Computed values

compound	space group	experiment	functional	result
Hg2P2Se6	#15	density = 6.15 g/cm³ (monoclinic, calculated from X-ray cell)	r²SCAN	density 5.54 g/cc; formation energy with respect to competing phases 6 meV/atom; cohesion energy 2.48 eV/atom
VRu3PtBe3	#166	-	r²SCAN	density 10.33 g/cc; cohesion energy 5.47 eV/atom; DOS(EF) 0.57 per eV per atom